Computed values

- Ca2FePtO6 (space group R-3, #148): PBEsol density of states within about 0.2 eV of the Fermi energy 0.369 states/eV per atom, electron spin polarization in an energy window around EF 44.64 %, largest on-site spin moment 2.742 Bohr magnetons
- Ag2CdSiS4 (space group I-42m, #121): r2SCAN θD from the mean sound velocity 230.1 K